{"formula": "Tl₂CdSnS₄", "sg": "I4̄2m, tetragonal", "case": "for T = 300 K", "xc": "r²SCAN+rVV10", "third-order anharmonic force in classically sampled thermal configurations as a percent of the harmonic force": 20, "percent of heat-carrying phonon scattering due to four-phonon processes": 33, "coherence contribution to lattice thermal conductivity in percent": 17}